formula  symmetry  functional  formation energy from the elements [eV per atom]
Li7TlSn  Imma  r²SCAN  -0.30